Computed values

Calculations on BaMg2AuZn [I4mm] with GGA-PBEsol yield a D(E) averaged from about 0.2 eV below to about 0.2 eV above EF of 0.678 states/eV per atom.